Simulation summary

| Compound | Symmetry | System | Method | Remark | E_form [eV] |
|---|---|---|---|---|---|
| Hf₂Ta₃Si₄ | P2₁/c, #14 | neutral Va_Si (next to 4 Hf, 1 Si and 4 Ta), 36-site supercell, all Δμ = 0 relative to the elemental phases | r2SCAN+rVV10 | doubtful: it includes the strain energy of another functional's geometry | 2.74 |